DFT results

At the r2SCAN+rVV10 level, Sc3AsS2 (Immm) shows a formation energy of -1.99 eV per atom.
According to r2SCAN, Ti5Ge (Cmmm) has a formation energy of -0.27 eV per atom.
According to r2SCAN, CsCu3S2 (P-3m1) has a formation energy of -0.62 eV per atom.
At the r2SCAN+rVV10 level, B2Te3 (Imm2) shows a formation energy of 0.30 eV per atom.
At the r2SCAN+rVV10 level, Sr3TaO6 (P21/c) shows a formation energy of -3.04 eV per atom.
At the r2SCAN+rVV10 level, KLi2PSe4 (I-42m) shows a formation energy of -0.97 eV per atom.
At the r2SCAN+U level, Fe2Ge3O8 (P4_32_12) shows a formation energy of -1.77 eV per atom.
According to r2SCAN+rVV10, Ag2Ga2Se3S (C2) has a formation energy of -0.54 eV per atom.
At the r2SCAN level, the rubidium platinum germanide RbPt5Ge2 (Immm) shows a formation energy of -0.36 eV per atom.
At the r2SCAN+rVV10 level, BaTaS3 (P63/mmc) shows a formation energy of -1.78 eV per atom.
At the r2SCAN level, BaIn4 (I4/mmm) shows a formation energy of -0.51 eV per atom.
At the PBEsol level, the yttrium gallium nitride Y4Ga2N (I4/mmm) shows a formation energy of -0.88 eV per atom.